First-principles data

At the DFT-r2SCAN level, the (001) surface of LuMnCoSi2 (P4/nmm) shows a surface formation energy of 2.0 J/m2.

At the DFT-r2SCAN level, the (100) surface of ZrTiMn2 (Fm-3m) shows a surface formation energy of 1.5 J/m2.

According to r2SCAN+U, the (101) surface of MgVSiO4 (Imma) (remark: may be polar) has a surface formation energy of 1.9 J/m2.

According to DFT-r2SCAN, a Sc2Zr2O7(010) slab (Amm2) has a surface formation energy of 1.1 J/m2.

According to DFT (LDA), a L12 VPt3(221) slab has a surface formation energy of 2.5 J/m2.

According to DFT-r2SCAN, the (11-20) surface of Li6LaAs3 (R3m) has a surface formation energy of 0.7 J/m2.

According to DFT-r2SCAN, a V2O5(101) slab (C2/m) has a surface formation energy of 0.1 J/m2.

At the DFT-r2SCAN level, a Mn3GaN(310) slab (Pm-3m) shows a surface formation energy of 1.3 J/m2.

At the r2SCAN+rVV10 level, a SrI2(301) slab (Pbca) (remark: perhaps lowered by a distortion) shows a surface formation energy of 0.3 J/m2.

According to DFT-r2SCAN, an Al3O3N(11-23) slab (R-3m) has a surface formation energy of 2.3 J/m2.

According to DFT-r2SCAN, the (100) surface of BeSiP2 (I-42d) has a surface formation energy of 1.4 J/m2.

According to r2SCAN+rVV10, a Bi2FeMoO7(010) slab (Cc) has a surface formation energy of 0.9 J/m2.

According to DFT-r2SCAN, a RbF(131) slab (Cmcm) has a surface formation energy of 0.2 J/m2.

According to DFT-r2SCAN, a spinel CuFeCr4S8(111) slab (remark: may be polar) has a surface formation energy of 0.9 J/m2.

According to DFT-r2SCAN, the (001) surface of FePd (I41/amd) has a surface formation energy of 1.8 J/m2.

At the DFT-r2SCAN level, the (010) surface of K2TlBi2F10 (Pmmm) shows a surface formation energy of 0.2 J/m2.

According to DFT-r2SCAN, the (10-17) surface of LiNbN2 (R-3m) has a surface formation energy of 1.0 J/m2.

According to DFT-r2SCAN, a Li2RuTaO6(201) slab (Pc) (remark: may be polar) has a surface formation energy of 1.4 J/m2.

According to DFT-PBEsol, a Ni9Ge(121) slab (P4/m) has a surface formation energy of 2.1 J/m2.

At the r2SCAN+rVV10 level, a Na6Cd2O2(O2)3(10-11) slab (P3m1) (remark: may be polar) shows a surface formation energy of 0.8 J/m2.

According to DFT-r2SCAN, the (112) surface of AgBiF4 (I41/amd) has a surface formation energy of 0.3 J/m2.

According to DFT-r2SCAN, a Li3BP2O8(101) slab (P-1) has a surface formation energy of 0.4 J/m2.

According to r2SCAN+rVV10, the (110) surface of PdS2O7 (P-4n2) (remark: perhaps lowered by a distortion) has a surface formation energy of 0.4 J/m2.

At the DFT-r2SCAN level, the (110) surface of Zr3VPd4Pb4 (P-43m) shows a surface formation energy of 1.4 J/m2.